Crystal, Symmetry, Case, Functional, Remark, Result
Cu, Fm-3m, "suspended (110)-oriented film, 4.05 nm in thickness,, thickness 32 ML, temperature 300 K, current direction [1-10], resolved by atomic-sphere weights", DFT (r2SCAN), -, percentage of ballistic conductance due to states more than 75% localized within 5 Å of the surface 1 %
amorphous indium zinc oxide with an atomic In:Zn ratio of 1:1, -, "O atom (neighbours Zn at 1.91 Å (which has 5 O), In at 2.16 Å (6 O), In at 2.21 Å (6 O), In at 2.26 Å (6 O)), pristine structure from quench run 4, 1 eV line broadening, absolute energy scale set by the measured peak of ZnO", r²SCAN with a full core hole, not checked against measurements; a learned potential made the glass, O K-edge XAS peak cross-section (1st of 2 peaks) 0.91 Mb; cross section at the 2nd of 2 maxima in the O K-edge NEXAFS 0.73 Mb